| formula | space group | functional | remark | result |
|---|---|---|---|---|
| monoclinic In₂GeBi₂ | #12 | DFT-LDA | doubtful | density of states N(E) averaged over approximately EF ± 0.2 eV 0.362 states/eV per atom |
| orthorhombic Ba₂PtAu | #38 | r²SCAN | - | density of states N(E) averaged over approximately EF ± 0.2 eV 0.542 states/eV per atom; average vF 5.265 10⁵ m/s |
| cubic Pt₂AgSn | #225 | GGA-PBEsol | - | density of states N(E) averaged over approximately EF ± 0.2 eV 0.407 states/eV per atom; average vF 9.124 10⁵ m/s; Drude plasma energy ħω_p averaged over directions 7.750 eV; direction-averaged resistivity scaling figure of merit (ρ0λ) 8.027 10⁻¹⁶ Ω m² |
| orthorhombic TaNb₅ | #65 | rev-vdW-DF2 | - | density of states N(E) averaged over approximately EF ± 0.2 eV 1.437 states/eV per atom |